First-principles data

Crystal  Space group  Case  Functional  Remark  Result
α-strontium metasilicate  -  Sr-site K (site 2 of 2), 1-in-6 replacement  r2SCAN+rVV10  -  cell spin magnetic moment 1 μB; maximum site-projected spin moment 0.101 μB
CaGa2SiN4  I-42m  neutral N interstitial, 32-atom cell  PBEsol+D3(BJ)  -  cell spin magnetic moment 1 μB; maximum site-projected spin moment 0.364 μB
ilmenite-type LN  -  Nb-site Se, 1-in-8 replacement  r2SCAN+D3(BJ)-ATM  -  cell spin magnetic moment 1 μB; maximum site-projected spin moment 0.152 μB
tetragonal NbEuNaKO5  #129  Nb-site W, 1-in-4 replacement  DFT (r2SCAN)  -  cell spin magnetic moment 25 μB; maximum site-projected spin moment 6.246 μB
rhombohedral ordered In0.5Al0.5Sb  #160  Al-site Ge (site 2 of 2), 1-in-8 replacement  AK13  doubtful: the moment doesn't fit the electron count, so bands are partly filled on this k-mesh  cell spin magnetic moment 0.555 μB; maximum site-projected spin moment 0.074 μB
rhombohedral gallium aluminum phosphide Ga4Al3P7  #146  P-site O (site 3 of 3), 1-in-21 replacement  DFT-PBEsol  doubtful  cell spin magnetic moment 0.215 μB; maximum site-projected spin moment 0.007 μB
cubic cesium sodium thallium fluoride Cs2NaTlF6  #225  Tl-site Si, 1-in-4 replacement  mBJ  doubtful  cell spin magnetic moment 1 μB
LiCa2AgCl6  R3  neutral Ag interstitial, 30-atom cell  TASK  doubtful  cell spin magnetic moment 1 μB
Ba2PoMnO6  Fm-3m  neutral Po vacancy, 40-atom cell  r2SCAN0  not the ground state; doubtful  cell spin magnetic moment 8 μB
BaNiO3  P63mc  P substituting for Ni, 25% P  TASK  -  cell spin magnetic moment 1 μB; maximum site-projected spin moment 0.814 μB
rhombohedral K5F4Cl  #166  neutral Cl vacancy defect, 40 atoms/cell  r2SCAN+rVV10  -  cell spin magnetic moment 1 μB; maximum site-projected spin moment 0.017 μB
orthorhombic magnesium silicon nitride  -  Mg-site Rh, 1-in-8 replacement  DFT-PBEsol  -  cell spin magnetic moment 1 μB; maximum site-projected spin moment 0.524 μB
beta-Si3N4  P63/m  Cd substituting for Si, 1 in 18  DFT (LDA)  doubtful: the moment doesn't fit the electron count, so bands are partly filled on this k-mesh  cell spin magnetic moment 1.012 μB; maximum site-projected spin moment 0.325 μB
tetragonal chromium mononitride  #139  Cr-site Pb, 1-in-16 replacement  HISS  -  cell spin magnetic moment 3.044 μB; maximum site-projected spin moment 2.663 μB
orthorhombic Ta2Rh5Ni intermetallic  #55  Ni-site Fe, 1-in-4 replacement  DFT (r2SCAN)  doubtful  cell spin magnetic moment 2.176 μB
hexagonal lithium barium phosphide LiBaP  #187  neutral Li vacancy defect, 54 atoms/cell  DFT-PBEsol  doubtful  cell spin magnetic moment 0.235 μB; maximum site-projected spin moment 0.032 μB
Pb2CaO2Cl2  -  neutral Cl vacancy defect in a sheet, 35 atoms/cell  DFT (r2SCAN)  -  cell spin magnetic moment 1 μB; maximum site-projected spin moment 0.090 μB
trigonal radium cadmium arsenide RaCd2As2  #164  As-site Si, Si doping level: 16.7%  hybrid DFT (HSE06)  doubtful  cell spin magnetic moment 0.250 μB; maximum site-projected spin moment 0.038 μB
trigonal ordered Ga0.75Al0.25As0.125Sb0.875  #156  neutral Ga vacancy defect (site 2 of 6), 48 atoms/cell  DFT (r2SCAN)  doubtful: the moment doesn't fit the electron count, so bands are partly filled on this k-mesh  cell spin magnetic moment 0.778 μB; maximum site-projected spin moment 0.158 μB
rhombohedral CrTi4C2N3  #160  N-site S (site 1 of 3), 1-in-12 replacement  hybrid DFT (HSE06)  doubtful  cell spin magnetic moment 9.09 μB
tetragonal lithium zinc aluminum oxide LiZn2AlO4  #121  neutral Zn vacancy defect, 40 atoms/cell  OFR2  -  cell spin magnetic moment 2 μB; maximum site-projected spin moment 0.287 μB
orthorhombic barium lanthanum silver sulfide BaLaAgS3  #63  S-site Sb (5-fold site), 1-in-18 replacement  DFT-PBEsol  -  cell spin magnetic moment 1 μB; maximum site-projected spin moment 0.290 μB
monoclinic ZrBaGeO5  #15  Ge-site Sb, 1-in-4 replacement  DFT (r2SCAN)  -  cell spin magnetic moment 1 μB; maximum site-projected spin moment 0.201 μB
argyrodite Li6PO5Cl  -  neutral Li vacancy defect, 52 atoms/cell  r2SCAN+D3(BJ)  -  cell spin magnetic moment 1 μB; maximum site-projected spin moment 0.800 μB
chalcopyrite silver indium telluride  -  Ag-site Re, 1-in-10 replacement  WC  doubtful  cell spin magnetic moment 0.000 μB
cubic ordered BaZr0.5Ti0.5O3  #225  Ti-site vanadium, 1-in-4 replacement  DFT-PBEsol  -  cell spin magnetic moment 1 μB; maximum site-projected spin moment 0.725 μB
cubic iron niobium fluoride FeNbF6  #225  neutral Nb vacancy defect, 32 atoms/cell  DFT (r2SCAN)  -  cell spin magnetic moment 17 μB; maximum site-projected spin moment 3.802 μB
orthorhombic lanthanum lutetium oxide  -  O-site P (4-fold site), 1-in-24 replacement  DFT-PBEsol  -  cell spin magnetic moment 1 μB; maximum site-projected spin moment 0.429 μB
trigonal selenium  -  substitutional Mo atom, Mo doping level: 1.85%  r2SCAN+rVV10  -  cell spin magnetic moment 2 μB; maximum site-projected spin moment 1.372 μB
K2Ca2SbBi  P4mm  Te substituting for Bi, 1 in 4  DFT-PBEsol  doubtful: the moment doesn't fit the electron count, so bands are partly filled on this k-mesh  cell spin magnetic moment 0.778 μB; maximum site-projected spin moment 0.037 μB
trigonal Al2Ga4P5As  #156  neutral Ga vacancy defect (site 2 of 4), 36 atoms/cell  DFT (LDA)  doubtful: the moment doesn't fit the electron count, so bands are partly filled on this k-mesh  cell spin magnetic moment 0.891 μB; maximum site-projected spin moment 0.194 μB
ilmenite zinc metastannate  -  Zn-site Co, Co doping level: 25%  mBJ  -  cell spin magnetic moment 3 μB; maximum site-projected spin moment 2.800 μB